TiCoNiGa (I-4m2), at 4 GPa by r²SCAN -> density of states within about 0.2 eV of the Fermi energy 0.508 states/eV per atom, mean Fermi speed 2.107 10⁵ m/s